Q: What does scalar-relativistic r2SCAN give for a single gas-phase pair of neutral Si and Y atoms (lowest electronic state found, unrestricted calculation)?
A: The twice the total spin projection (2S_z) at 0.2 Å is 1, the twice the total spin projection (2S_z) at 0.25 Å is 1, the twice the total spin projection (2S_z) at 0.3 Å is 1, the twice the total spin projection (2S_z) at 0.35 Å is 1, the twice the total spin projection (2S_z) at 0.4 Å is 1 and the twice the total spin projection (2S_z) at 0.45 Å is 1.

Task: estimate the HISS result for the F_O defect in a-In-Ga-Zn-O with a cation ratio of In:Ga:Zn = 2:3:1 (on a host O site, original nearest neighbours Ga (1.86 Å), Ga (1.87 Å) and In (2.30 Å)) (remark: a learned potential made the glass; not checked against measurements; one site in one model).
Answer: (+1/−1) transition level below the conduction band -0.26 eV

Task: estimate the rev-vdW-DF2//r2SCAN+rVV10 result for the reaction O-H* + Si(nPr)(OMe)3 → O-Si(OMe)3* + C3H8 (first ligand exchange) on α-cristobalite SiO2(101) with 4.9 single silanols per nm² (1.63 nm² cell) (remark: r2SCAN+rVV10 missed its lab check on barriers; a higher saddle may lie on the way).
Answer: energy barrier measured from the adsorbed state 2.02 eV, transition state energy with respect to the isolated reactants 0.97 eV and barrier for the back reaction of the adsorbed products 2.85 eV

Q: What does DFT-r2SCAN give for the Sn_Hf–N_O complex in monoclinic hafnia (C1-symmetric defect at the 3-fold O site, q = +4)?
A: The average N–O bond length over 2 bonds to the defect N is 1.364 Å and the total spin magnetic moment is 1 μB.

Task: estimate the transition-state theory on r2SCAN+rVV10 result for the reaction HfCp(NMe2)3 → C11H22HfN3* + H* (by C-H scission; HfCp(NMe2)3 = (cyclopentadienyl)tris(dimethylamido)hafnium) at a full inhibitor layer of 1-octanethiol (bound by OctSH → C8H17S* + ½ H2; 6.1 per nm²) on clean copper (111) surface (lateral cell area 1.48 nm², under 10 Pa of gas) (remark: not checked against measurements; a structure isn't fully relaxed; a surface atom is drawn up, over an unknown barrier; from a constrained structure, not a true saddle; its electronic state is in doubt; with estimated vibrations).
Answer: log10 of the attempt frequency for reaction from the adsorbed state in s⁻¹ at 250 °C 12.7 and base-10 logarithm of the unimolecular rate constant from the adsorbed state in s⁻¹ at 250 °C -35.6

Q: What does r2SCAN-D4//ωB97X-D3(BJ) give for the gas-phase dissociative electron attachment e⁻ + LaI2 → LaI + I⁻ (remark: not checked against measurements; a ground state's spin is unsure)?
A: The Eth (thermochemical, 0 K) is 0.78 eV.

Q: What does r2SCAN+rVV10 give for the band of the bend of SiH bonded to three Si (4 modes per cell) at the reacting site after the step SbH3(g) → SbH2* + H* (at two bonded surface atoms (bare Si and bare Si)) on Si(110) with adsorbed H covering the rest of the surface (A_cell = 1.3 nm²) (remark: not checked against measurements; this method's intensities are noisy on Si and Ge, and weak ones by twofold or more; the product may have lower forms)?
A: The IIR per cell (E ⊥ surface) is 2.1 km/mol.

Task: estimate the r2SCAN ΔSCF on r2SCAN+rVV10 geometries result for a C atom (bonded to 3 H and Si; one of 3 alike) of intact adsorbed SiMe3(NMe2) on clean m-ZrO₂(1̄11) (coverage 0.75 × 10¹⁴ cm⁻²) (remark: its lab check passed, but had no case like this).
Answer: C 1s XPS peak position on a binding-energy scale zeroed at the adsorbate-free surface's vacuum level and calibrated with one measured line 289.83 eV

Task: estimate the r2SCAN+rVV10 result for initially bare Al(100), after adsorbing 9.4 H per nm² (1.27 nm² cell).
Answer: number of back bonds broken in the simulation cell 0.0

Task: estimate the PBEsol ΔSCF on r2SCAN geometries result for Hg_Si in beta-silicon nitride (charge -2, atom: N with 2 Si at 1.63 to 1.64 Å and 1 Hg at 2.09 Å, 2.1 Å from the defect) (remark: such values missed their lab check).
Answer: N 1s binding energy shift with respect to the corresponding site in the pristine bulk -2.41 eV and N 1s BE shift referenced to the mean over N sites in the pristine host -2.31 eV

Task: estimate the r2SCAN+rVV10 + harmonic transition-state theory on rescaled r2SCAN geometries and vibrations result for interstitial Cl diffusion in copper dialuminide (I4/mcm) (in the (001) plane, where transport is slowest) (remark: not checked against measurements; most of the impurity would be trapped at vacancies, so a measured diffusivity would be lower).
Answer: common logarithm of the diffusion constant in m² s⁻¹ at 100 °C -33.4, common logarithm of the diffusion constant in m² s⁻¹ at 400 °C -21.2, common logarithm of the diffusion constant in m² s⁻¹ at 800 °C -15.5, diffusion activation energy Q (from the slope of the Arrhenius plot at 400 °C) 2.03 eV and log10 D0 (D0 in m²/s, T = 400 °C) -6.0

Q: What does r2SCAN+rVV10 give for Si₂H₆ on θ-TaN(0001) with a full NH layer in place of the next N layer (molecular adsorption, coverage 1.12 nm⁻²) (remark: an idealized termination)?
A: The adsorption-induced deformation energy of the surface is 0.00 eV, the distortion energy of the adsorbate, E_dist,ads is 0.05 eV, the E_int between the deformed adsorbate and surface is -0.37 eV and the Ec^nl contribution to E_ads is -0.27 eV.

Q: What does optB88-vdW//rev-vdW-DF2 give for surface decomposition of Si₂H₆* to SiH₃SiH₂* + H* on the Si termination of Mo₅Si₃(110) (remark: the same calculation in rev-vdW-DF2 missed its lab check; it probably has a faster way to split; no saddle, as the path falls straight to the products; a reactant or product has no intact minimum)?
A: The maximum energy along the proposed reaction path, relative to the gas-phase reactant is -1.25 eV.

Task: estimate the B2GP-PLYP-D3(BJ)//ωB97X-D3(BJ) result for the gas-phase dissociative ionization e⁻ + Hf(vinyl)(OMe)3 → Hf(OMe)3⁺ + C2H3 + 2 e⁻ (remark: not checked against measurements).
Answer: Eth (thermochemical, 0 K) 9.67 eV

Q: What does B2GP-PLYP-D3(BJ)//ωB97X-D3(BJ) give for the dipolar dissociation (DD) channel e⁻ + SnH₂(PH₃) → H⁻ + [SnH(PH₃)]⁺ + e⁻ (gas phase) (remark: not checked against measurements)?
A: The Eth (thermochemical, 0 K) is 8.43 eV.

Q: What does r2SCAN+rVV10 give for a C atom (in C8H10O2Ru; bonded to O and Ru, and to 3 W of the surface; C-O 1.31 Å, C-Ru 2.03 Å, C-surface W 2.19 to 2.33 Å) of reacted tricarbonyl(2,3-dimethylbutadiene)ruthenium (split into C8H10O2Ru (on W) and CO (on W)) on adsorbate-free W(110) (coverage 0.88 × 10¹⁴ cm⁻²) (remark: other products may be lower)?
A: The z − z(top heavy atom of the adsorbate-free surface) is 1.6 Å.